Calculated properties

We ran r2SCAN meta-GGA on Ni2YbH7 (P6/mmm, no. 191) and found that its maximum local magnetic moment is 0.32 μB, its saturation magnetisation μ_0M_s is 0.00 T, its magnitude of the spin polarisation P at the Fermi energy is 0.0 % and its magnetic energy difference ΔE = E_other − EFM (lowest-energy other order) is -11 meV per magnetic atom.
When K3Na3TcAs3O (P63mc) is calculated with r2SCAN meta-GGA, the atomic volume is 26.5 Å³/atom.
We ran r2SCAN meta-GGA on AuCaF7 (Imma, no. 74) and found that its net spin moment is 0.00 Bohr magnetons per atom.
When CdGeO3 (cadmium metagermanate) (I-42d, no. 122) is calculated with r2SCAN meta-GGA, the net spin moment is 0.00 Bohr magnetons per atom.
When CuCaP (P63/mmc, no. 194) is calculated with HSEsol, the atomic volume is 18.0 Å³/atom.
When KCuSc2Se4 (R3m) is calculated with r2SCAN meta-GGA, the net spin moment is 0.00 Bohr magnetons per atom.
We ran evGW0 from PBE on SiPN3 (Cc, no. 9) and found that its Eg^dir (evGW₀) is 6.83 eV.
When Al2Fe15Y2 (R-3m, no. 166) is calculated with r2SCAN meta-GGA, the atomic volume is 14.0 Å³/atom.
We ran r2SCAN+rVV10 on Ta2NS2 (R-3m, no. 166) (remark: the magnetic order is undecided) and found that its net spin moment is 0.19 Bohr magnetons per atom.
We ran DFT (PBE) on PbCs2Se2 (C2/c, no. 15) and found that its ΔHf is -0.91 eV atom⁻¹.
We ran r2SCAN+rVV10 on PbCdPo2 (R-3m, no. 166) and found that its shear modulus μ is 19 GPa and its Young's modulus E is 51 GPa.
We ran r2SCAN+U on CoAg3F6 (C2/m, no. 12) and found that its ΔHf is -1.50 eV atom⁻¹.
We ran HSE06 hybrid DFT on CuY2LiTe4 (P3m1, no. 156) and found that its computed energy gap is 1.53 eV.
We ran r2SCAN meta-GGA on Bi2Pm4O9 (C2/m, no. 12) and found that its D_calc is 8.13 g/cm^3.
We ran DFT (PBE) on Ti2HoB6 (P6/mmm, no. 191) and found that its D_calc is 6.29 g/cm^3, its signed distance to the hull of all other phases (positive above) is 12 meV/atom and its DOS at the Fermi level is 0.19 per eV per atom.
When NbI3 (C2/m) is calculated with r2SCAN+rVV10, the ΔHf is -0.59 eV atom⁻¹.
We ran PBEsol against the same mixture on FeMgLiH7 (Pmn21, no. 31) (compare: mixture) and found that its energy above the competing phase assemblage at the GGA-PBEsol level is -4 meV/atom.
When Tl5Mg2Gd (P4/mmm, no. 123) is calculated with r2SCAN meta-GGA, the computed energy gap is 0.00 eV.
When ZrCa3NaSe5 (P-1, no. 2) is calculated with r2SCAN+rVV10 (remark: the magnetic order is undecided), the maximum local magnetic moment is 0.44 μB, the saturation magnetisation μ_0M_s is 0.00 T, the magnitude of the spin polarisation P at the Fermi energy is 0.0 % and the magnetic energy difference ΔE = E_other − EFM (lowest-energy other order) is 0.0 meV per magnetic atom.
When PdFeOCl3 (Pm, no. 6) is calculated with r2SCAN+U+rVV10, the ΔHf is -0.90 eV atom⁻¹.
When TlAuRb2 (Cmcm, no. 63) is calculated with HSE06 hybrid DFT, the atomic volume is 43.3 Å³/atom.
We ran r2SCAN+rVV10 on Ga4TlP5 (I-4, no. 82) and found that its ΔHf is -0.37 eV atom⁻¹.
We ran DFT (PBE) on Pr3BiTe3 (R3c) and found that its D_calc is 7.49 g/cm^3 and its signed distance to the hull of all other phases (positive above) is 2 meV/atom.
We ran HSE06 hybrid DFT on InK3P2 (Ibam, no. 72) and found that its computed smallest direct gap is 1.56 eV.